Nb3MoRu2 (P4/mmm, no. 123) by TM -> formation energy -0.2 eV per atom
Ca2MgNi2 (Immm, no. 71) by r2SCAN -> lowest optical phonon at the zone centre (negative if imaginary) 127.3 cm⁻¹
Ca4Zn (I4/mmm) by HSE06 -> calculated band gap 0.0 eV
Li3CuCl4 (R3m, no. 160) by PBEsol -> elastic Debye temperature 240.6 K
Nb2Ni (Fmmm, no. 69) by HSEsol (remark: without LO-TO splitting) -> highest zone-center phonon frequency 238 cm⁻¹
L12 PtPd3 by r2SCAN -> density of states within about 0.2 eV of the Fermi level 1.879 states/eV per atom, mean Fermi velocity 2.740 10⁵ m/s
BeGeP2 (I-42d, no. 122) by revTPSS (remark: doubtful: it includes the strain energy of another functional's geometry) -> formation energy -0.3 eV per atom
Pd2In3 (P-3m1, no. 164), (0001) biaxial strain, ε = -0.8% by PBEsol -> lowest optical phonon at the zone centre (negative if imaginary) 93.30 cm⁻¹